DFT results

HISS gives V_O defect in the interface region of a-ZrO$_{2}$ on a-Al$_{2}$O$_{3}$ (4.2 Å into the amorphous Al2O3 from interface 2, at a site bonded to 3 Al) (remark: one site in one model; a metastable level in HSE06; the same calculation in HSE06 missed its lab check) a Fermi level above the amorphous ZrO$_{2}$ VBM at which charge states +1 and 0 have equal formation energy of 4.13 eV.